Calculated properties

monoclinic HfH4 in C2/c, at 2 GPa by r2SCAN+D3(BJ) -> density ρ 9.668 g/cm^3, average nearest-neighbor distance ⟨d_NN⟩ 1.874 angstrom, average of the 4 shortest interatomic distances from the Hf site 1.954 angstrom
cubic La3Pt3Bi4 in I-43d, -1% biaxial strain in the (001) plane by DFT (PBEsol) -> average DOS within approximately ±0.4 eV of the Fermi level 0.778 states/eV per atom, strain energy 1.781 meV atom⁻¹, avg. in-plane stress (+ = tension) -1.123 GPa